{"formula": "amorphous In-Ga-Zn-O (In:Ga:Zn = 3:2:1)", "case": "O atom (bonded to 2 In and 2 Ga; 2.94 Å from the defect) at interstitial H (charge -1; as a hydroxyl; nearest metals Ga at 2.4 Å, In at 2.7 Å, Ga at 2.8 Å, Ga at 3.0 Å and Ga at 3.0 Å)", "xc": "HSE06 on r2SCAN geometries", "remark": "such values missed their lab check; a learned potential made the glass; metals trap two of the electrons, and in HSE06 such forms are almost never as stable as charge +1", "¹⁷O quadrupolar coupling constant C_Q [MHz]": -3.71}